DFT results

At the AM05 level, Zr3Lu [P4/mmm] shows a formation energy of 0.07 eV per atom.
At the MS2 level, ScLiGa2 [R-3m] shows a density of states within about 0.2 eV of the Fermi level of 0.345 states/eV per atom and a mean Fermi velocity of 5.535 10⁵ m/s.
According to GGA-PBEsol, La2YAlN [P4/mmm] has a density of 5.617 g/cm³, a mean distance to the nearest neighbour of 2.650 Å, a lattice constant a of 5.037 Å, a lattice constant c of 4.752 Å, a mean distance from La to its 2 nearest neighbours of 2.518 Å and a mean distance from Y to its 2 nearest neighbours of 2.376 Å.
According to GGA-PBEsol, ZnHg2PbS4 [Pmm2] has a mean electron effective mass of 0.26 electron masses.
At the GGA-PBEsol level, Sn2Pb4SeTe5 [P3m1] (remark: doubtful: the gap is so narrow that the bands may be inverted) shows a mean electron effective mass of 0.11 electron masses.
At the LDA level, CoFeEuP2 [I-4m2] shows a net magnetic moment of 1.35 μB per atom.
According to GGA-PBEsol, Te [P3_121] (at p = 2 GPa) (remark: doubtful: two programs disagree under PBEsol) has a thermal expansion coefficient across the c axis at 300 K of 11.63 10⁻⁶/K and a thermal expansion coefficient along the c axis at 300 K of 5.641 10⁻⁶/K. Measurements on Te (A8, P3121) at ambient pressure find a linear thermal expansion coefficient of -1.6 10⁻⁶/K (along c). Measurements on Te (P3121) at ambient pressure find a linear thermal expansion coefficient of 27 10⁻⁶/K (in the basal plane, 293 to 333 K).
According to r²SCAN, Nb3W [Pm-3n] has a density of states within about 0.4 eV of the Fermi level of 1.135 states/eV per atom.
At the HSE level, TaCsO3 [Cmmm] shows a computed smallest direct gap of 3.632 eV.
According to GGA-PBEsol, SnHgK2SSe3 [Cm] (remark: doubtful) has a hole mass (harmonic mean over directions) of 1.122 m_e.
According to PET-OMat-S (machine-learned potential), IrAuS2 [R-3m] (remark: without LO-TO splitting) has a highest zone-center phonon frequency of 434 cm⁻¹.
According to GGA-PBEsol, SiTiN2O [I4mm] has a computed band gap of 1.86 eV.
According to WC, hexagonal WN [P-6m2] has a computed band gap of 0.00 eV.
At the GGA-PBEsol level, PtAsS [Pmn2_1] shows a longitudinal speed of sound in a polycrystal of 4.527 km/s, a transverse speed of sound in a polycrystal of 2.037 km/s and an elastic Debye temperature of 260.5 K.
According to GGA-PBEsol, CuNi2Si [P4/mmm] has a volume of 10.7 Å³ per atom.
According to MACE-MPA-0 (machine-learned potential), Zn3PbTe4 [P-43m] has a volume of 34.5 Å³ per atom.